Computed values

BiHgInSe [R3m, no. 160] by DFT-HSE06 (remark: doubtful: it includes the strain energy of another functional's geometry) → ΔEf -0.2 eV atom⁻¹
ordered Mg0.5Zn0.5O [P-4m2, no. 115], -2% axial strain in the [001] direction by DFT-PBEsol → total energy per atom referenced to zero strain 0.783 meV per atom, uniaxial stress (tension positive) -0.876 GPa
As2BaBe2 [I4/mmm, no. 139] by DFT-HSE06 → calculated lowest direct band-gap energy E_dir 0.870 eV
Zr2AgGa [Fm-3m] by DFT-PBEsol → average volume per atom 19 A^3/atom
As2Lu6PSb3 [C2/m, no. 12] by MACE-MPA-0 (machine-learned potential) (remark: without LO-TO splitting) → highest optical phonon frequency at Γ 251 cm-1
zeta′-Au5Sn by r²SCAN+rVV10 → mean density of states in a window of roughly ±0.2 eV centred on EF 0.260 states/eV per atom
wurtzite BP, +1% axial strain in the [11-20] direction by GW (G0W0 from HSE06) → calculated Eg 1.9 eV; vs experimental value: unstrained BP (zinc blende, F-43m): band gap = 2.0 eV
MoP4TaW2 [P3m1, no. 156] by DFT-PBEsol → min. optical phonon freq. at Γ (imag. as negative) 99.34 cm-1, phonon contribution to the basal-plane electrical resistivity at room temperature 18.55 μΩ-cm, phonon-induced electrical resistivity in the c direction at room temperature 14.30 μΩ-cm, electron-phonon coupling parameter 0.314, electron mean free path (EMFP) at room temperature 8.016 nm
GaLaSe2 [P2_1/m, no. 11] by N12 → mean electronic dielectric constant ε∞ 12.47, static refractive index n(0) averaged over directions 3.531
Al5As3In2N4 [Cm, no. 8] by MACE-MPA-0 (machine-learned potential) (remark: doubtful: it relaxed to a cell whose proportions differ from the given one's by over 8%) → min. optical phonon freq. at Γ (imag. as negative) 60.44 cm-1
Mn3Nb2V [P4/mmm, no. 123] by MACE-MPA-0 (machine-learned potential) → Voigt–Reuss–Hill shear modulus 71.23 GPa, aggregate Young's modulus Y (VRH) 193.9 GPa, single-crystal elastic constant C11 374.0 GPa, single-crystal elastic constant C12 149.5 GPa, single-crystal elastic constant C13 168.8 GPa, single-crystal elastic constant C33 376.2 GPa
PbSiC [P-3m1] by DFT-PBEsol → min. optical phonon freq. at Γ (imag. as negative) -25.91 cm-1
Pb6S2Te3Se [Cm] by DFT-PBEsol (remark: doubtful) → electron band mass 0.12 mₑ
CuAlS2 [P-4m2], at 9 GPa by DFT-PBEsol (remark: doubtful: two programs disagree under PBEsol) → c-axis component of the lattice thermal conductivity tensor at room temperature 6.863 W/m-K
Br6CdInRb [P312, no. 149] by PET-OMAD-S (machine-learned potential) → min. optical phonon freq. at Γ (imag. as negative) 32.61 cm-1
Ag3As2Cs3 [R-3m, no. 166] by DFT-HSE06 → calculated Eg 2.0 eV
CaMgO6Sn2 [R3, no. 146] by DFT-PBEsol → transverse sound velocity vt of the polycrystalline aggregate 3.479 km/s, ΘD (elastic) 501.3 K
RuCuAl [P4/nmm] by vdW-DF-cx (remark: doubtful: it includes the strain energy of another functional's geometry) → ΔEf -0.3 eV atom⁻¹
chalcopyrite AgAlSe2, at a pressure of 2 GPa by HISS+SOC → calculated Eg 2.8 eV; vs experimental value: AgAlSe2 (chalcopyrite, I-42d) at ambient pressure: band gap = 2.55 eV
GaPd4 [Cmmm, no. 65] by PET-OMat-S (machine-learned potential) (remark: without LO-TO splitting) → highest optical phonon frequency at Γ 227 cm-1
Au4In7Sn [P-43m] by PET-OMAD-S (machine-learned potential) (remark: without LO-TO splitting) → highest optical phonon frequency at Γ 148 cm-1
BrFSn [C2/m, no. 12], at a pressure of 6 GPa by DFT-HSE06 → calculated lowest direct band-gap energy E_dir 2.812 eV
Ba4Pd4Se3Te [Imm2, no. 44] by DFT-HSE06 → ΔEf -1.5 eV atom⁻¹
AlFe2Si [Fm-3m, no. 225] by HSE12s → calculated Eg 0.0 eV
Al3In4N7 [R3m, no. 160] by DFT-HSE06 → calculated Eg 1.5 eV
BaCu2Mg2 [I4/mmm, no. 139] by MS2 → calculated Eg 0.0 eV
MgZn3Se4 [Pm] by vdW-DF2 → ΔEf -0.9 eV atom⁻¹
LiO3V [Cm, no. 8] by DFT-PBEsol → transverse sound velocity vt of the polycrystalline aggregate 2.253 km/s, ΘD (elastic) 305.4 K
AgAuZn4Zr6 [I4/mmm, no. 139] by DFT-PBEsol → average volume per atom 18 A^3/atom
AlMo2Ti3 [P4/mmm, no. 123] by DFT-PBEsol → ΔEf -0.2 eV atom⁻¹
NbRu3Si4 [R3, no. 146], fixed NbCo3Si4 cell by MACE-MPA-0 (machine-learned potential) → min. optical phonon freq. at Γ (imag. as negative) 163.2 cm-1
GeMg2Sb4Si [I-4, no. 82] by AK13 → calculated lowest direct band-gap energy E_dir 1.300 eV